First-principles data

SrY2Se4 [No. 227]; PBEsol; shear modulus (Hill average) 6.36 GPa; Young's modulus (Hill average) 18.30 GPa; elastic constant C11 50.88 GPa; elastic constant C12 48.76 GPa; elastic constant C44 16.49 GPa
Zn2SnSe2S2 [No. 5]; PET-OMat-S (machine-learned potential); shear modulus (Hill average) 20.61 GPa; Young's modulus (Hill average) 50.98 GPa; highest zone-centre vibration of the computed cell 315.4 cm⁻¹; energy of mixing from Zn2SnSe4 and Zn2SnS4 in the I-42m structure 3.795 meV/atom; Poisson's ratio (Hill average) 0.237; longitudinal speed of sound in a polycrystal 3.659 km/s
HfVInC [P-3m1]; PET-OMAD-S (machine-learned potential); shear modulus (Hill average) 82.35 GPa; Young's modulus (Hill average) 204.7 GPa; elastic constant C11 246.7 GPa; elastic constant C12 75.55 GPa; elastic constant C13 79.49 GPa; elastic constant C33 231.0 GPa
zinc-blende Si0.5Ge0.5, under 6 GPa; r²SCAN; shear modulus (Hill average) 67.75 GPa; Young's modulus (Hill average) 168.6 GPa; elastic constant C11 175.3 GPa; elastic constant C12 76.89 GPa; elastic constant C44 83.90 GPa
Ag2Cu3Zn [No. 123]; PET-OMat-S (machine-learned potential); shear modulus (Hill average) 27.71 GPa; Young's modulus (Hill average) 76.76 GPa; elastic constant C11 142.2 GPa; elastic constant C12 87.07 GPa; elastic constant C13 107.6 GPa; elastic constant C33 115.2 GPa
CsRb2Na3Sb2 [R-3m]; MACE-MPA-0 (machine-learned potential); shear modulus (Hill average) 5.34 GPa; Young's modulus (Hill average) 13.88 GPa; elastic constant C11 16.41 GPa; elastic constant C12 5.53 GPa; elastic constant C13 9.34 GPa; elastic constant C33 28.83 GPa
MnCo4Pd [No. 10]; PET-OMat-S (machine-learned potential); shear modulus (Hill average) 65.65 GPa; Young's modulus (Hill average) 182.1 GPa; Poisson's ratio (Hill average) 0.387; longitudinal speed of sound in a polycrystal 6.306 km/s; transverse speed of sound in a polycrystal 2.706 km/s; elastic Debye temperature 394.9 K
ZnInAlS4 [No. 82]; PBEsol; shear modulus (Hill average) 23.75 GPa; Young's modulus (Hill average) 60.09 GPa; elastic constant C11 61.78 GPa; elastic constant C12 39.07 GPa; elastic constant C13 29.89 GPa
In3Ga2AlAs6 [C222]; PET-OMAD-S (machine-learned potential); shear modulus (Hill average) 29.07 GPa; Young's modulus (Hill average) 74.82 GPa; Poisson's ratio (Hill average) 0.287; Vickers hardness (empirical estimate) 4.389 GPa; longitudinal speed of sound in a polycrystal 4.315 km/s; transverse speed of sound in a polycrystal 2.358 km/s
Au2InGaTe4 [I-42m]; PBEsol; shear modulus (Hill average) 16.27 GPa; Young's modulus (Hill average) 44.20 GPa; elastic constant C11 65.52 GPa; elastic constant C12 45.27 GPa; elastic constant C13 45.98 GPa; elastic constant C33 64.17 GPa
magnesium selenate (MgSeO4) [No. 82]; PBEsol; shear modulus (Hill average) 6.50 GPa; Young's modulus (Hill average) 16.55 GPa; energy relative to the Cmcm structure 59.45 meV/atom; Poisson's ratio (Hill average) 0.273; longitudinal speed of sound in a polycrystal 2.898 km/s
LaPd2Al [No. 59]; PET-OMat-S (machine-learned potential); shear modulus (Hill average) 21.38 GPa; Young's modulus (Hill average) 58.62 GPa; Poisson's ratio (Hill average) 0.371; longitudinal speed of sound in a polycrystal 3.758 km/s; transverse speed of sound in a polycrystal 1.702 km/s; elastic Debye temperature 206.1 K
HfCrPt4 [No. 47]; PET-OMat-S (machine-learned potential) (remark: not the ground state); shear modulus (Hill average) 80.29 GPa; Young's modulus (Hill average) 213.8 GPa; Poisson's ratio (Hill average) 0.332; longitudinal speed of sound in a polycrystal 4.264 km/s; transverse speed of sound in a polycrystal 2.141 km/s; elastic Debye temperature 283.9 K
SrZnGa2Sn [No. 44]; SevenNet-l3i5 (machine-learned potential); shear modulus (Hill average) 11.31 GPa; Young's modulus (Hill average) 31.20 GPa; Poisson's ratio (Hill average) 0.380; longitudinal speed of sound in a polycrystal 3.163 km/s; transverse speed of sound in a polycrystal 1.393 km/s; elastic Debye temperature 163.6 K
TiV3C4 [Pm-3m]; PET-OMAD-S (machine-learned potential); shear modulus (Hill average) 174.2 GPa; Young's modulus (Hill average) 431.8 GPa; highest zone-centre vibration of the computed cell 679.2 cm⁻¹; energy of mixing from TiC and VC in the Fm-3m structure 3.944 meV/atom; Poisson's ratio (Hill average) 0.239; longitudinal speed of sound in a polycrystal 9.409 km/s
Ca2Zn2O2SeTe [No. 156]; PET-OMat-S (machine-learned potential); shear modulus (Hill average) 25.11 GPa; Young's modulus (Hill average) 65.23 GPa; elastic constant C11 101.7 GPa; elastic constant C12 43.21 GPa; elastic constant C13 31.42 GPa; elastic constant C33 78.44 GPa